Simulation summary

optB88-vdW//rev-vdW-DF2 gives Ru(Me-amd)2(CO)2 adsorbed on Ru(0001) precovered with 13.2 Al per nm² (1.59 nm² cell, Me-amd: N,N'-dimethylacetamidinate) (remark: the same calculation in rev-vdW-DF2 missed its lab check on clean surfaces; the search may have missed a lower arrangement of the layer; the clean surface was searched harder than the layer; it binds differently on the clean surface) a change in adsorption energy from the clean surface (positive if weaker) of 2.59 eV.